## chalcostibite copper antimony disulfide, -1.6% biaxial strain in the (001) plane
r2SCAN+D3(BJ)-ATM results
strain energy: 3.761 meV atom⁻¹
average in-plane normal stress (+ tensile, − compressive): -1.864 GPa

## rhombohedral Lu<sub>2</sub>CCl<sub>2</sub> [#166], at 3 GPa
N12-SX results
calculated energy gap: 1.3 eV

## triclinic GaPOS<sub>3</sub> [#1]
GGA-PBEsol results
electron band mass: 0.80 m₀

## Mg2NBr [R-3m]
WC results
electron band mass: 0.19 m₀

## orthorhombic TiSnO<sub>4</sub> [#65], on the lattice of HfSnO4
r²SCAN results
⟨d<sub>NN</sub>⟩: 2.045 Å
mean distance d<sub>avg</sub> of the 6 nearest atoms from the Ti site: 2.032 Å

## rhombohedral Al<sub>2</sub>BiSe [#166]
GGA-PBEsol results
formation energy: -0.1 eV per atom

## rhombohedral CoPbF<sub>6</sub> [#148]
PET-OMat-S (machine-learned potential) results
volume per atom: 15 A^3/atom

## cubic ScCu<sub>2</sub>In [#225], on the lattice of GdCu2In
AM05 results
near-Fermi-level density of states (DOS, window half-width ≈ 0.2 eV): 0.415 states/eV per atom
⟨v<sub>F</sub>⟩: 5.765 10⁵ m/s

## orthorhombic Fe<sub>6</sub>Ni<sub>3</sub>Si<sub>2</sub>Ge [#44]
HSE results
formation energy: -0.3 eV per atom

## NbRu5Si4 [P4/mmm]
HSE results
volume per atom: 13 A^3/atom

## cubic Rh<sub>2</sub>CuGa [#225]
r²SCAN results
volume per atom: 13 A^3/atom

## trigonal Ga<sub>7</sub>AlN<sub>5</sub>As<sub>3</sub> [#156], -3% biaxial strain in the (0001) plane
HSEsol results
volume per atom: 14 A^3/atom

## M'-gadolinium tantalate, +2% biaxial strain in the (001) plane
GGA-PBEsol results
longest Gd–neighbour distance in the first coordination sphere: 2.608 Å
strain perpendicular to the (001) plane: -1.398 %

## KAuO [I4/mmm]
r²SCAN results
remark: without LO-TO splitting
highest phonon wavenumber at q = 0 (without LO–TO splitting): 555 cm-1

## D022 MoNi<sub>3</sub>
EAM (force field) results
single-crystal elastic constant C11: 136.3 GPa
single-crystal elastic constant C12: 198.1 GPa
single-crystal elastic constant C13: 127.5 GPa
single-crystal elastic constant C33: 159.7 GPa
single-crystal elastic constant C44: 90.60 GPa

## tetragonal SrRuIrGa<sub>2</sub> [#119]
HSE results
minimum optical phonon frequency ω<sub>min</sub> at the Γ point (imaginary modes negative): 62.37 cm-1

## Zn4Si3GeN8 [P1]
r²SCAN results
mass density: 5.228 g cm⁻³
⟨d<sub>NN</sub>⟩: 1.820 Å
length of lattice vector a: 5.062 Å
cell length b: 5.286 Å
unit-cell parameter c: 6.297 Å
average distance between Si and its 4 nearest neighbours: 1.749 Å

## cubic MgTaRu<sub>2</sub> [#225]
r2SCAN+rVV10 results
remark: doubtful: it includes the strain energy of another functional's geometry
formation energy: -0.4 eV per atom

## rutile tin dioxide, +1.2% shear strain between [001] and [110]
r2SCAN+D3(BJ) results
strain energy: 0.543 meV atom⁻¹
stress in shear: 1.208 GPa

## triclinic CaAuF<sub>5</sub> [#2]
GGA-PBEsol results
remark: doubtful
electron band mass: 3.70 m₀

## trigonal Pd<sub>3</sub>PtAg<sub>2</sub>S<sub>6</sub> [#164]
HSE results
length of lattice vector a: 6.995 Å
unit-cell parameter c: 5.344 Å
mass density: 6.764 g cm⁻³
⟨d<sub>NN</sub>⟩: 2.418 Å
min. S–1NN distance: 2.320 Å
longest S–neighbour distance in the first coordination sphere: 2.397 Å

## rhombohedral CdPb<sub>3</sub>S<sub>3</sub>Se [#160]
r²SCAN results
electron band mass: 0.67 m₀

## hexagonal RbAgTe [#194]
GGA-PBEsol results
volume per atom: 33 A^3/atom

## rhombohedral BaCdS<sub>2</sub>O<sub>8</sub> [#148], on the lattice of BaMgS2O8
GGA-PBEsol results
calculated direct band gap: 5.002 eV

## Ta4Ru3Al [P4/mmm]
SCAN+rVV10 results
near-Fermi-level density of states (DOS, window half-width ≈ 0.2 eV): 0.832 states/eV per atom

## orthorhombic Sr<sub>2</sub>Ni<sub>2</sub>SiGe<sub>5</sub> [#38]
r²SCAN results
near-Fermi-level density of states (DOS, window half-width ≈ 0.4 eV): 0.329 states/eV per atom
highest phonon frequency at q = 0 for the cell used in the calculation: 307.3 cm-1
ΔH<sub>mix</sub> relative to SrNiSi<sub>3</sub> (I4mm) and SrNiGe<sub>3</sub> (I4mm): 7.397 meV atom⁻¹

## orthorhombic Al<sub>5</sub>As<sub>4</sub>Sb [#44]
PET-OMAD-S (machine-learned potential) results
volume per atom: 24 A^3/atom

## tetragonal PtCuZn [#107]
GGA-PBEsol results
incompressibility: 183 GPa

## monoclinic CrAgTe<sub>4</sub> [#10]
HSE results
remark: not the ground state
volume per atom: 29 A^3/atom

## orthorhombic Ga<sub>5</sub>PAsSb<sub>3</sub> [#44]
GGA-PBEsol results
incompressibility: 59 GPa

## CrB-type ScSi [Cmcm], -2% uniaxial strain along [010]
DFT-LDA results
volume per atom: 17 A^3/atom

## rhombohedral SrBi<sub>2</sub>ZrO<sub>6</sub> [#146]
LDA (VWN) results
calculated direct band gap: 3.172 eV